Calculated properties

r2SCAN+U run on KTiO2 (R-3m) finished: net moment = 0.00 μB/atom
PBE run on K2Ag4S3 (P-42m) finished: net moment = 0.00 μB/atom
r2SCAN run on UHf2ZrN4 (P-3m1) finished: net moment = 0.27 μB/atom
PBE run on Li2(N3)Cl (C222) finished: net moment = 0.00 μB/atom
r2SCAN+rVV10 run on TlAgCdSe2 (P21/c) finished: net moment = 0.00 μB/atom
r2SCAN+rVV10 run on RbK2Au3Bi2 (R-3m) finished: net moment = 0.00 μB/atom
r2SCAN+U run on K4Cr3Br7F6 (P-6) finished: net moment = 0.00 μB/atom
r2SCAN run on Fe2Ni2SiP (P21/m) finished: net moment = 0.00 μB/atom
r2SCAN run on IrVO4 (P-421m) finished: net moment = 0.00 μB/atom
r2SCAN run on K3SrTlSn3 (P-1) finished: net moment = 0.00 μB/atom
HSE06 run on LiZrAsS (R3m) finished: net moment = 0.00 μB/atom
HSEsol run on ordered Cs0.8Rb0.2Br (Immm) finished: net moment = 0.00 μB/atom
r2SCAN run on Sr4MnO5 (P21/m) finished: net moment = 0.00 μB/atom
PBE run on NiFe2F8 (Immm) finished: net moment = 0.00 μB/atom
PBE run on yttrium(II) hydride (Cmce) finished: net moment = 0.00 μB/atom
r2SCAN run on TbTiSi (P4/nmm) (remark: 4f moments left out) finished: net moment = 0.15 μB/atom